According to r²SCAN, Sr2Mg4Zn3Al (P-4m2) has a reflectance (450 nm) of 57 %, a reflectance (550 nm) of 60 %, a reflectance (633 nm) of 70 % and a reflectance (650 nm) of 73 %. At the r²SCAN level, orthorhombic TiVMn (#74) shows a reflectance (450 nm) of 52 %, a reflectance (550 nm) of 58 %, a reflectance (633 nm) of 61 % and a reflectance (650 nm) of 61 %. According to r²SCAN, tetragonal V5Ru2Ir (#139) has a reflectance (450 nm) of 62 %, a reflectance (550 nm) of 62 %, a reflectance (633 nm) of 63 % and a reflectance (650 nm) of 64 %. According to r²SCAN, monoclinic Zr2Pt2Ga (#15) has a reflectance (450 nm) of 47 %, a reflectance (550 nm) of 50 %, a reflectance (633 nm) of 57 % and a reflectance (650 nm) of 58 %. According to r²SCAN, tetragonal Mo2Rh (#139) has a reflectance (450 nm) of 62 %, a reflectance (550 nm) of 65 %, a reflectance (633 nm) of 66 % and a reflectance (650 nm) of 66 %. At the r²SCAN level, Sc6ZrS8 (Fm-3m) shows a reflectance (450 nm) of 6 %, a reflectance (550 nm) of 35 %, a reflectance (633 nm) of 61 % and a reflectance (650 nm) of 63 %. At the r²SCAN level, monoclinic Rh6IrZn (#12) shows a reflectance (450 nm) of 75 %, a reflectance (550 nm) of 78 %, a reflectance (633 nm) of 81 % and a reflectance (650 nm) of 81 %. According to r²SCAN, orthorhombic ThNi (#62) has a reflectance (450 nm) of 58 %, a reflectance (550 nm) of 59 %, a reflectance (633 nm) of 62 % and a reflectance (650 nm) of 62 %. At the r²SCAN level, tetragonal Hf2TaZn (#123) shows a reflectance (450 nm) of 51 %, a reflectance (550 nm) of 53 %, a reflectance (633 nm) of 51 % and a reflectance (650 nm) of 50 %. According to r²SCAN, tetragonal Mo4SiB (#124) has a reflectance (450 nm) of 54 %, a reflectance (550 nm) of 58 %, a reflectance (633 nm) of 59 % and a reflectance (650 nm) of 60 %. According to r²SCAN, CaInGa4 (P6/mmm) has a reflectance (450 nm) of 81 %, a reflectance (550 nm) of 82 %, a reflectance (633 nm) of 78 % and a reflectance (650 nm) of 77 %. According to r²SCAN, orthorhombic Pd3CuGa2 (#72) has a reflectance (450 nm) of 53 %, a reflectance (550 nm) of 57 %, a reflectance (633 nm) of 62 % and a reflectance (650 nm) of 61 %. At the r²SCAN level, tetragonal YRh4In6 (#121) shows a reflectance (450 nm) of 44 %, a reflectance (550 nm) of 52 %, a reflectance (633 nm) of 58 % and a reflectance (650 nm) of 58 %. At the r²SCAN level, tetragonal Cu2As (#129) shows a reflectance (450 nm) of 54 %, a reflectance (550 nm) of 27 %, a reflectance (633 nm) of 50 % and a reflectance (650 nm) of 55 %. According to r²SCAN, tetragonal VPdCu (#129) has a reflectance (450 nm) of 59 %, a reflectance (550 nm) of 64 %, a reflectance (633 nm) of 61 % and a reflectance (650 nm) of 61 %. At the r²SCAN level, Ca3Pd4Sn4 (Immm) shows a reflectance (450 nm) of 44 %, a reflectance (550 nm) of 50 %, a reflectance (633 nm) of 58 % and a reflectance (650 nm) of 61 %. According to r²SCAN, monoclinic La8Zn2In (#12) has a reflectance (450 nm) of 66 %, a reflectance (550 nm) of 67 %, a reflectance (633 nm) of 66 % and a reflectance (650 nm) of 66 %. According to r2SCAN+rVV10, tetragonal Ba2Te3 (#141) has a reflectance (450 nm) of 17 %, a reflectance (550 nm) of 8 %, a reflectance (633 nm) of 22 % and a reflectance (650 nm) of 32 %. According to r²SCAN, LaCo4Ga (P-6m2) has a reflectance (450 nm) of 52 %, a reflectance (550 nm) of 56 %, a reflectance (633 nm) of 59 % and a reflectance (650 nm) of 60 %. According to r²SCAN, tetragonal Sc4MoAl3 (#139) has a reflectance (450 nm) of 54 %, a reflectance (550 nm) of 51 %, a reflectance (633 nm) of 53 % and a reflectance (650 nm) of 52 %. According to r²SCAN, tetragonal Sc2Hf2Sn2C (#139) has a reflectance (450 nm) of 44 %, a reflectance (550 nm) of 49 %, a reflectance (633 nm) of 45 % and a reflectance (650 nm) of 46 %. According to r²SCAN, tetragonal CaIrPdGe2 (#119) has a reflectance (450 nm) of 37 %, a reflectance (550 nm) of 48 %, a reflectance (633 nm) of 55 % and a reflectance (650 nm) of 56 %. According to r²SCAN, Mg3AuZn2 (P4/mmm) has a reflectance (450 nm) of 84 %, a reflectance (550 nm) of 86 %, a reflectance (633 nm) of 88 % and a reflectance (650 nm) of 88 %. At the r²SCAN level, tetragonal Mg2Rh4SnGe (#123) shows a reflectance (450 nm) of 43 %, a reflectance (550 nm) of 49 %, a reflectance (633 nm) of 47 % and a reflectance (650 nm) of 47 %. At the r²SCAN level, Sr2Pt5Si3 (Ibam) shows a reflectance (450 nm) of 46 %, a reflectance (550 nm) of 57 %, a reflectance (633 nm) of 62 % and a reflectance (650 nm) of 63 %. According to r²SCAN, V2Ru2Ge (R-3m) has a reflectance (450 nm) of 63 %, a reflectance (550 nm) of 58 %, a reflectance (633 nm) of 56 % and a reflectance (650 nm) of 56 %. According to r²SCAN, tetragonal Zr2TeSe (#99) has a reflectance (450 nm) of 41 %, a reflectance (550 nm) of 47 %, a reflectance (633 nm) of 48 % and a reflectance (650 nm) of 47 %. According to r²SCAN, cubic Fe13Si3 (#221) has a reflectance (450 nm) of 53 %, a reflectance (550 nm) of 57 %, a reflectance (633 nm) of 59 % and a reflectance (650 nm) of 58 %. At the r²SCAN level, cubic TiFeCoSn (#216) shows a reflectance (450 nm) of 54 %, a reflectance (550 nm) of 48 %, a reflectance (633 nm) of 47 % and a reflectance (650 nm) of 47 %. At the r²SCAN level, monoclinic Ca5Ga2Sn5 (#12) shows a reflectance (450 nm) of 55 %, a reflectance (550 nm) of 56 %, a reflectance (633 nm) of 57 % and a reflectance (650 nm) of 57 %. At the r²SCAN level, orthorhombic Y3RhPt2Zn2Sn (#38) shows a reflectance (450 nm) of 47 %, a reflectance (550 nm) of 44 %, a reflectance (633 nm) of 47 % and a reflectance (650 nm) of 48 %. According to r²SCAN, Ca5In2Ga2 (Cmce) has a reflectance (450 nm) of 58 %, a reflectance (550 nm) of 55 %, a reflectance (633 nm) of 53 % and a reflectance (650 nm) of 53 %.